First-principles data

Q: What does rev-vdW-DF2//r2SCAN+rVV10 give for the reaction Hf(NEtMe)4 → HfC12H32N4(H)* (in which the surface's O-H bond parts, with what it took from the surface in brackets; Hf(NEtMe)4 = tetrakis(ethylmethylamido)hafnium) at a full inhibitor layer of acetic acid (bound by AcOH + OH* → C2H3O2* + H2O; 6.7 per nm²), less one molecule per cell, on a-HfO₂ with an OH site density of 6.7 sites/nm² (1.19 nm² supercell) (remark: not checked against measurements; one patch of a glass that a learned potential made)?
A: The transition-state level, with the zero of energy at the separated reactants is 0.27 eV, the TS energy on the inhibited surface relative to that on the uninhibited surface, each at its best site is 1.50 eV and the reaction energy before product desorption, relative to the separated reactants is -1.33 eV.

Q: What does optB88-vdW//rev-vdW-DF2 give for C6* chain scission to 2 CCC* on Rh(211) (chain-C6: a chain of bare carbon atoms) (remark: not checked against measurements)?
A: The energy of reaction with all species adsorbed separately is -0.09 eV.

Task: estimate the r2SCAN+rVV10 result for AlMe3 adsorbed on AlN(0001), with three F for every four top Al atoms (coverage 1.00 per nm², intact) (remark: the slab has an unscreened polarization field; a bond of the surface opens).
Answer: Bader charge on the adsorbate (net, positive for electron loss) 0.18 e and vacuum level shift ΔE_vac due to adsorption 0.26 eV

Q: What does ωB97M-V//ωB97X-D3(BJ) give for gaseous CF2Br (name: bromodifluoromethyl radical) (remark: not checked against measurements)?
A: The vertical IE is 9.62 eV, the VEA is 0.79 eV, the adiabatic electron affinity (EA_a) is 2.33 eV and the anion vertical detachment energy is 3.61 eV.